Calculated properties

kesterite-type Cu₂ZnGeTe₄, antisite Ge on the Zn sublattice, at the defect's most favorable μ limit by r2SCAN+rVV10 with HSE06 band edges (remark: further charges may be stable) -> defect formation energy ΔHD,q (q = +2, EF = EV) 0.42 eV, defect formation energy ΔHD,q (q = +1, EF = EV) 0.68 eV, defect formation energy ΔHD,q (q = 0, EF = EV) 1.20 eV
BaMoO4 [I41/amd], (101) surface, ending in Ba over 2 O, from the bulk band edges by hybrid DFT (HSE06) -> conduction band minimum below the vacuum level 1.18 eV
GdVO4 [I41/amd], (101) surface, ending in Gd over 2 O by DFT (r2SCAN) -> γ_surf 1.04 J/m²
2H-WSe₂ [P6₃/mmc], vacancy–P defect pair (V_W–P_Se) by DFT (r2SCAN) (remark: P_Se–v_W(+1) can rearrange into a lower defect; P_Se–v_W(0) can rearrange into a lower defect; P_Se–v_W can rearrange into a lower defect) -> trap level Et − Ev (0/+) -0.11 eV
β-InSe, Se vacancy by r2SCAN+rVV10 with HSE06 band edges -> acceptor ionization energy (-/0) 1.12 eV, trap depth Ec − Et (-/0) 0.08 eV
HfO₂ [Pca2₁], vacancy–Ti defect pair (V_O–Ti_Hf) by hybrid DFT (HSE06) -> trap level Et − Ev (4-/2-) 5.60 eV, trap depth Ec − Et (4-/2-) 0.49 eV
Sr₃CaSn₄O₁₂ [Pm], (010) facet, Sr₂O₂ termination above 2 O, from the bulk band edges by hybrid DFT (HSE06) -> ionization potential (IP) 5.09 eV
KTlO [C2/m], (100) facet, K termination above Tl by DFT (r2SCAN) -> calculated band gap energy at the crystal face 1.50 eV
1T-Ta₂CS₂ by r2SCAN+rVV10 -> Fermi-level DOS including spin-orbit effects 0.26 per eV per atom, cohesive energy per atom with spin-orbit coupling (SOC) 7.00 eV atom⁻¹
Fr2KI3 [P-3m1], K migration by the interstitial mechanism, charge: 1, path: the easiest that leads in all three directions by r2SCAN+rVV10 on a learned potential's paths -> migration barrier Em for 3D percolation 0.70 eV
MgGeP2 [I-42d] by DFT (r2SCAN) -> energy above the convex hull 4 meV per atom, cohesive energy (E_coh) 3.49 eV atom⁻¹, density 2.99 g/cm3; vs experiment: MgGeP2 (sphalerite, F-43m): density 2.92 g/cm³ (298 K, X-ray)
alpha-quartz SiO2 [P3221], C on Si's site next to interstitial H by DFT (r2SCAN) -> metastable trap level Et − Ev (0/+) 4.12 eV, metastable acceptor ionization energy (-/0) 3.99 eV
Al₂SiO [I4̄2d], (001) facet, a half-occupied layer of Al termination above SiO by DFT (r2SCAN) -> mean tensile surface stress (τ11 + τ22)/2 0.1 N/m
β-Ga₂O₃, Sn–N defect pair (Sn_Ga–N_O) by hybrid DFT (HSE06) -> binding energy of the complex (isolated defects minus complex) for N_O• + Sn_Ga• -> (N_O-Sn_Ga)•• -0.48 eV, binding energy of the complex (isolated defects minus complex) for N_O× + Sn_Ga• -> (N_O-Sn_Ga)• -0.02 eV, binding energy of the complex (isolated defects minus complex) for N_O′ + Sn_Ga• -> (N_O-Sn_Ga)× 0.75 eV
stibivanite-2O (VSb₂O₅), one antimony and one vanadium atom with their lattice sites swapped, charge: 0 by r2SCAN+U -> swap energy ΔE_swap for two nearby atoms 3.58 eV
AlVO₄ [I4̄], Mo on the vanadium site by DD-RSH-CAM -> trap level Et − Ev (0/+) 5.43 eV, donor ionization energy (0/+) 2.90 eV
Pr₉Ga₄ [I4/m], (110) facet, Pr termination above Ga by DFT (r2SCAN) -> change in distance of the outermost Pr atoms from the slab midplane on relaxation -0.20 angstrom
Y₃SbTe₂ [Immm], (011) facet, a half-occupied layer of Te termination above Y and Te by r2SCAN+rVV10 -> E_vac − EF 3.52 eV
B2 MnNi, dilute Si dopant by DFT (r2SCAN) (remark: it replaces Mn; with a chemical potential of -0.47 eV for the replaced atom) -> solution enthalpy referenced to the pure solute element -0.62 eV
AcCl₃ [P6₃/m], Ac vacancy by r2SCAN+rVV10 with HSE06 band edges (remark: further charges may be stable) -> no-phonon line energy for electron trapping by the defect in charge state -2 3.81 eV, lattice relaxation energy for electron capture by the -2 charge state 1.71 eV, average phonon energy ⟨ħω⟩ for electron trapping at a defect of charge -2 26 meV, lower bound on the Huang–Rhys factor S for electron capture in charge state -2 66.8, classical barrier for electron capture by multiphonon emission at a center of charge -2 0.65 eV, PL band maximum ħω_max for radiative capture of a CBM electron in charge state -2 2.10 eV
Zn₀.₂₅Mg₀.₇₅TiO₃ [R3̄], random solid solution by DFT (r2SCAN) -> mean nearest-neighbor Zn–O bond distance 2.12 angstrom, mean nearest-neighbor Mg–O bond distance 2.10 angstrom
Rb2Co3S4 [Ibam], (101) surface, ending in S over S, from the bulk band edges by hybrid DFT (HSE06) -> conduction band minimum below the vacuum level 2.96 eV
Sr₃Nb₂O₈ [R3̄m], (011̄5) facet, O termination above 2 O, from the bulk band edges by DFT (r2SCAN) -> ionization potential (IP) 6.69 eV
ScTi₂N [Cmmm], (010) facet, Ti termination above ScN by DFT (r2SCAN) -> E_vac − EF 3.36 eV
Ba₃LaPt₂O₉ [C2/c], (100) facet, a half-occupied layer of O termination above a half-occupied layer of O and O by DFT (r2SCAN) -> mean tensile surface stress (τ11 + τ22)/2 0.2 N/m
CsNiCl₃ [P6₃/mmc], (101̄0) facet, Cs termination above Cl, from the bulk band edges by r2SCAN+U+rVV10 -> conduction band minimum below the vacuum level 2.72 eV
HgZn3Te4 [Pmn21], interstitial Zn by r2SCAN+rVV10 with HSE06 band edges (remark: further charges may be stable) -> no-phonon line energy for electron trapping by the defect in charge state +1 0.86 eV, lattice relaxation energy for electron capture by the +1 charge state 0.14 eV, average phonon energy ⟨ħω⟩ for electron trapping at a defect of charge +1 15 meV, lower bound on the Huang–Rhys factor S for electron capture in charge state +1 9.4, classical barrier for electron capture by multiphonon emission at a center of charge +1 0.88 eV, PL band maximum ħω_max for radiative capture of a CBM electron in charge state +1 0.71 eV
Na₂CaP₂O₇ [P1̄], (011) facet, Ca termination above 2 O by DFT (r2SCAN) -> energy of filled surface states above the top of the valence band 0.39 eV, mean tensile surface stress (τ11 + τ22)/2 -0.7 N/m
BiAl₂Se₄ [P4/nnc], As on the Se site by r2SCAN+rVV10 with HSE06 band edges (remark: further charges may be stable) -> unpaired electron number in the q = +1 state 0.00, unpaired electron number in the q = 0 state 1, unpaired electron number in the q = -1 state 0.00
BN, Caᵢ diffusion, zinc-blende, q = +2 by DFT (r2SCAN) (remark: In r2SCAN a form with the displaced host atom further from the guest, or the host further rearranged, lies up to 0.3 eV below the lowest compact form; this method missed its lab check) -> Em (3D) 2.24 eV
LiGaSi₂O₆ [C2/c], N on the O site, 8f site at (0.11, 0.42, 0.14) by r2SCAN with HSE06 band edges (remark: The perfect crystal gains by a distortion that a defect or a carrier set off in another calculation, so it is probably unstable at 0 K, and these numbers are for the undistorted form) -> trap level Et − Ev (0/+) 1.06 eV, donor ionization energy (0/+) 5.46 eV, acceptor ionization energy (-/0) 2.71 eV, trap depth Ec − Et (-/0) 3.81 eV
YPdPt₂ [P4/mmm], (001) facet, YPd termination above 2 Pt and, on the other side, 2 Pt termination above YPd by DFT (r2SCAN) -> mean surface energy γ 1.91 J/m², mean direction-averaged surface stress (tensile positive) 1.6 N/m